Simulation summary

hybrid DFT (HSE06) predicts that the Rh$_\text{i}$ defect in sapphire (Al$_2$O$_3$) (charge +1, spin 1, about S6 symmetry, nucleus: Al with 6 O at 1.85 to 1.97 Å, 6.61 Å from the atom with the most spin, mean of 6 alike) (remark: the isotropic part lacks core polarization) has a smallest-magnitude principal component of A(²⁷Al) of 0.34 MHz, an intermediate-magnitude principal value of the ²⁷Al hyperfine tensor of 0.34 MHz and a principal ²⁷Al hyperfine coupling of largest magnitude of 0.64 MHz.